ThRu2Ge2 [I4/mmm] | r2SCAN | stiffness coefficient c11: 256 GPa | stiffness coefficient c12: 143 GPa | stiffness coefficient c13: 105 GPa | stiffness coefficient c33: 252 GPa | stiffness coefficient c44: 76.7 GPa | stiffness coefficient c66: 110 GPa
ZnTa2O6 (zinc tantalate) [C2/m] | r2SCAN | stiffness coefficient c46: -10.4 GPa